1. Zr₂VC₃ in Immm, #71: GGA-PBEsol theoretical energy gap 0.00 eV
2. KZrTe₂ in R3m, #160: GGA-PBEsol (remark: doubtful: it relaxed to a cell whose proportions differ from the given one's by over 8%) V/N 30.2 Å^3/atom
3. Mg₄TeSe₃ in Pm3̄m, #221, (111)-plane biaxial strain: -1%: HISS lowest ω_opt(Γ) (< 0 if imaginary) 62.24 cm^-1
4. CdHg₂SnTe₄ in I4̄, #82: rev-vdW-DF2 (remark: without LO-TO splitting) highest optical phonon frequency at Γ 131 cm^-1